{"compound": "zinc-blende GaAs", "space_group": "F-43m", "system": "Si on Ga's site next to interstitial H, charge +1, spin 1/2, about C3v symmetry, nucleus: As with 1 H at 1.86 Å and 3 Ga at 2.43 Å, with the most spin", "method": "HSE06 hybrid DFT", "remark": "this charge is never the stable one; the isotropic part lacks core polarization; in a test radical the isotropic part was over 25% off the all-electron value", "principal ⁷⁵As hyperfine value (smallest in size) [MHz]": -32.9, "principal ⁷⁵As hyperfine value (middle in size) [MHz]": -32.9, "principal ⁷⁵As hyperfine value (largest in size) [MHz]": 545}